Computed values

* Cu4Ni3Co in #99, Mg(Cu) (site 2 of 3), 1 out of 16: r2SCAN+rVV10 DOS within ~0.4 eV of E_F 0.641 states/eV per atom, spin polarisation of the electronic states near the Fermi level -52.10 %, total spin moment per cell 14.39 μB, max. atomic spin moment m_s 1.995 μB
* PtNiCu2 in P4/mmm, neutral Ni vacancy, 32-atom cell: r²SCAN DOS within ~0.4 eV of E_F 0.951 states/eV per atom, spin polarisation of the electronic states near the Fermi level -34.16 %, total spin moment per cell 4.691 μB, max. atomic spin moment m_s 0.773 μB
* ordered Mg2.5Zn0.5In in #12: PBEsol DOS within ~0.4 eV of E_F 0.379 states/eV per atom
* HfGe in #225: optB86b-vdW DOS within ~0.4 eV of E_F 0.268 states/eV per atom
* L11 CuPt in #166, Cd(Pt), dopant: Cd, 25%: r²SCAN DOS within ~0.4 eV of E_F 0.443 states/eV per atom
* BaPd5Ga2 in Immm, Pt substituting for Pd (9-fold site), 1 in 20: r²SCAN DOS within ~0.4 eV of E_F 0.299 states/eV per atom
* TaCaBa2O6 in #12: r²SCAN DOS within ~0.4 eV of E_F 0.861 states/eV per atom
* TlPt5P in #123, N(i)[0], 28-atom supercell: r²SCAN DOS within ~0.4 eV of E_F 0.305 states/eV per atom
* AuNi2Sc in #123: r2SCAN+rVV10 (remark: doubtful) DOS within ~0.4 eV of E_F 0.331 states/eV per atom
* Mn8Nb3Si in #156, Vac(Nb)[0] (next to 12 Mn, 3 Nb and 1 Si), 36-atom supercell: PBEsol DOS within ~0.4 eV of E_F 1.239 states/eV per atom, total spin moment per cell 0.002 μB, max. atomic spin moment m_s 0.000 μB
* Sn3Ge9Si2 in #1, Vac(Ge)[0] (site 4 of 9), 28-atom supercell: PBEsol DOS within ~0.4 eV of E_F 0.220 states/eV per atom
* ZnIr3Y2 in #166, Vac(Y)[0], 24-atom supercell: r2SCAN-L DOS within ~0.4 eV of E_F 0.760 states/eV per atom